Computed values

Crystal & Space group & Case & Method & Remark & Result \\
\hline
Ba4SrTe5 & R-3m & Se substituting for Te (site 2 of 3), 1 in 20 & DFT (r2SCAN) & - & cell length a 4.929 angstrom; c-axis lattice parameter 60.40 angstrom; avg. dopant–NN distance (6 neighbors) 3.415 angstrom; volume change per atom -0.858 % \\
Cd2Zn3S4Se & Imm2 & (010) surface, 7.9 Å film & hybrid DFT (HSE06) & - & E_surf 0.40 J/m² \\
trigonal Pt₂RhRu₅ & P3m1, No. 156 & - & DFT (PBEsol) & - & compression modulus 319 GPa \\
NaPd3Si2 & Imm2 & - & MS-PBEl & - & electronic density of states near the Fermi level (within about 0.4 eV) 0.244 states/eV per atom \\
monoclinic ordered Rb₀.₂Na₀.₈I & C2/m, No. 12 & (110) slab, slab thickness = 8.8 Å & DFT-LDA & doubtful: it includes the strain energy of another functional's geometry & E_surf 0.30 J/m² \\
orthorhombic GeNi₅ & Cmme, No. 67 & (110) slab, slab thickness = 4.0 Å & DFT (PBEsol) & - & electronic density of states near the Fermi level (within about 0.2 eV) 1.595 states/eV per atom; DOS spin polarization near EF -62.41 %; largest atomic spin magnetic moment 0.545 μ_B \\
monoclinic Ga₂Pd₆Sc & C2/m, No. 12 & (010) slab, slab thickness = 9.0 Å & DFT (r2SCAN) & - & average nearest-neighbour interatomic distance 2.571 angstrom; film thickness (nucleus to nucleus) 7.066 angstrom; separation of the closest pair of atoms 2.503 angstrom \\
hexagonal Au₃Rh₂Y₃ & P6̄2m, No. 189 & (101̄0) slab, slab thickness = 12.3 Å & DFT (PBEsol) & - & WF 3.50 eV \\
cubic CaInLaZn & F4̄3m, No. 216 & point defect Pb_{In}, 1 of 8 replaced & hybrid DFT (HSE06) & - & ΔE_sub -0.16 eV \\
Sr2Pd4As3Sb & P-4m2 & neutral Sb-on-Pd antisite (site 1 of 3), 30-atom cell, from the pure elements & mBEEF & doubtful: it includes the strain energy of another functional's geometry & defect formation energy 1.52 eV \\
orthorhombic Ga₃La₂Pt₄Y & C222, No. 21 & point defect Ga_{Pt}⁰ (site 3 of 3), 30-atom simulation cell & DFT (PBEsol) & - & average outward displacement of the defect's nearest neighbors 0.011 angstrom; maximum atomic displacement in the host lattice 0.128 angstrom \\
hexagonal C₂InSeZr₄ & P6̄m2, No. 187 & point defect V_{Zr}⁰ (site 1 of 2), 32-atom simulation cell, with respect to the elemental phases & r2SCAN+SOC & - & defect formation energy 4.54 eV \\